Calculated properties

compound	case	method	remark	base-10 logarithm of the limiting high-pressure rate constant k_∞ in cm³ molecule⁻¹ s⁻¹ at 100 °C	base-10 logarithm of the limiting high-pressure rate constant k_∞ in cm³ molecule⁻¹ s⁻¹ at 200 °C	base-10 logarithm of the limiting high-pressure rate constant k_∞ in cm³ molecule⁻¹ s⁻¹ at 300 °C	base-10 logarithm of the limiting high-pressure rate constant k_∞ in cm³ molecule⁻¹ s⁻¹ at 400 °C
gas-phase Ir(hfac)(CO)2 + HCl ⟶ IrCl(CO)2 + Hhfac	Hhfac: hexafluoroacetylacetone (enol), hfac: hexafluoroacetylacetonate	transition-state theory with Eckart tunneling on PW6B95-D3(BJ)//ωB97X-D3(BJ)	the same calculation in ωB97M-V missed its lab check on rates	-24.1	-21.7	-20.1	-19.0
SiHCl3 + SiHCl → SiH2ClSiCl3 (insertion, gas phase)	-	transition-state theory with Eckart tunneling on r2SCAN-D4//ωB97X-D3(BJ)	the same calculation in ωB97M-V missed its lab check on rates; may be far slower at low pressure	-12.3	-12.7	-13.0	-13.2
the gas-phase protolysis NbBr5 + CH3CH(CH3)OH → Nb(CH3CH(CH3)O)Br4 + HBr	-	transition-state theory with Eckart tunneling on PW6B95-D3(BJ)//ωB97X-D3(BJ)	the same calculation in ωB97M-V missed its lab check on rates; overstated, as the saddle lies below the reactants	-15.1	-15.2	-15.3	-15.3
gas-phase ligand-exchange reaction SiH3N(CH3)2 + BBr3 → SiH2BrN(CH3)2 + BHBr2	-	transition-state theory with Eckart tunneling on PW6B95-D3(BJ)//ωB97X-D3(BJ)	not checked against measurements	-18.2	-17.7	-17.3	-17.0
gas-phase ligand exchange MoO2(acac)2 + BCl3 → MoO2(acac)Cl + BCl2OC(CH3)(CHC(CH3)(O))	acac: acetylacetonate	transition-state theory with Eckart tunneling on PBE0-D3(BJ)//ωB97X-D3(BJ)	not checked against measurements; part of the path wasn't followed, so the barrier may be higher	-19.7	-18.8	-18.3	-17.8
gas-phase reaction SiCl4 + CH3C(O)OH → SiCl3OC(CH3)(O) + HCl	-	transition-state theory with Eckart tunneling on r2SCAN-D4//ωB97X-D3(BJ)	the same calculation in ωB97M-V missed its lab check on rates; part of the path wasn't followed, so the barrier may be higher	-21.7	-20.2	-19.3	-18.6
gas-phase ligand exchange PtH(CH3)(1,5-cyclooctadiene) + SiH4 → PtH2(1,5-cyclooctadiene) + SiH3CH3	cod: 1,5-cyclooctadiene	transition-state theory with Eckart tunneling on PW6B95-D3(BJ)//ωB97X-D3(BJ)	not checked against measurements	-27.0	-24.4	-22.6	-21.3
gas-phase abstraction pathway from ZrF4 + GeH3 to ZrF3 + GeH3F	-	transition-state theory with Eckart tunneling on ωB97M-V//ωB97X-D3(BJ)	not checked against measurements	-25.8	-22.7	-20.9	-19.7
the gas-phase protolysis NbCp(CO)4 + HCl → NbCl(CO)4 + CpH	-	transition-state theory with Eckart tunneling on PW6B95-D3(BJ)//ωB97X-D3(BJ)	the same calculation in ωB97M-V missed its lab check on rates; a lower saddle may exist	-33.8	-29.5	-26.6	-24.6
addition reaction OsO4 + HF → OsO3(OH)F in the gas phase	-	transition-state theory with Eckart tunneling on PBE0-D3(BJ)//ωB97X-D3(BJ)	not checked against measurements; may be far slower at low pressure	-24.5	-21.9	-20.3	-19.1
gas-phase ligand-exchange reaction YCl3 + SiH2Cl2 → YHCl2 + SiHCl3	-	transition-state theory with Eckart tunneling on r2SCAN-D4//ωB97X-D3(BJ)	not checked against measurements; in ωB97M-V at 300 °C it's limited by the products' separation, so only an upper bound	-28.8	-24.5	-21.7	-19.7
gas-phase ligand-exchange reaction ZrCl4 + SiF4 → ZrCl3F + SiClF3	-	transition-state theory with Eckart tunneling on CCSD(T)//ωB97X-D3(BJ)	not checked against measurements; part of the path wasn't followed, so the barrier may be higher; its basis overbinds saddles with such heavy atoms, so the barrier is probably too low	-25.1	-22.7	-21.1	-20.0
gas-phase reaction SiH(CH3)3 + CH3SH → SiH(CH3)2(SCH3) + CH4	-	transition-state theory with Eckart tunneling on PBE0-D3(BJ)//ωB97X-D3(BJ)	the same calculation in ωB97M-V missed its lab check on rates	-41.8	-36.1	-32.2	-29.5
gas-phase protolysis Pt(MeCp)(CH3)2(OH) + H2O → Pt(MeCp)(CH3)(OH)2 + CH4	-	transition-state theory with Eckart tunneling on r2SCAN-D4//ωB97X-D3(BJ)	the same calculation in ωB97M-V missed its lab check on rates	-33.2	-29.3	-26.6	-24.7
gas-phase abstraction Ir(acac)3 + H → Ir(CH3C(O)CHC(CH2)O)(acac)2 + H2	acac: acetylacetonate	transition-state theory with Eckart tunneling on ωB97M-V//ωB97X-D3(BJ)	not checked against measurements	-14.3	-13.5	-12.9	-12.5
gas-phase reaction MoI4 + H2O2 → Mo(OOH)I3 + HI	-	transition-state theory with Eckart tunneling on r2SCAN-D4//ωB97X-D3(BJ)	the same calculation in ωB97M-V missed its lab check on rates	-16.8	-16.2	-15.8	-15.4